Simulation summary

Li3NbO3 in R-3 by DFT (r2SCAN) -> total magnetic moment per atom 0.05 μB per atom
Pd5C3Bi in C2 by DFT (r2SCAN) -> volume 14.3 A^3/atom
LiGaSiSe4 in Pc by HSEsol -> total magnetic moment per atom 0.00 μB per atom
CuZnCoFeS4 in P2 by r2SCAN+rVV10 -> total magnetic moment per atom 0.00 μB per atom
Cu2Ga2O5 in P-1 by DFT (r2SCAN) -> E_f -1.45 eV/atom
Mn3Ni24Sn5 in Pm-3m by DFT (r2SCAN) -> total magnetic moment per atom 0.63 μB per atom
rutile-type manganese difluoride by r2SCAN+U -> E_f -2.95 eV/atom [lab value: formation enthalpy -189 kcal/mol (single crystal, 298 K)]
In9C20F18 in P1 by r2SCAN+rVV10 -> E_f -1.42 eV/atom